compound; symmetry; theory; remark; E_mix (ref. ZrNb5Ir2 and ZrV5Ir2, both P-4m2) [meV atom⁻¹]
ZrNbV4Ir2; Pm; LDA; doubtful: it includes the strain energy of another functional's geometry; 15.22